Cr_In in bixbyite diindium trioxide (indium site of point symmetry C2, charge-neutral, total spin moment 3 μ_B per defect) was studied in HSE06, where its on-site force constant of Cr (softest direction) equals 13.9 eV/Å², its on-site force constant of Cr (intermediate direction) equals 17.1 eV/Å² and its on-site force constant of Cr (stiffest direction) equals 18.5 eV/Å².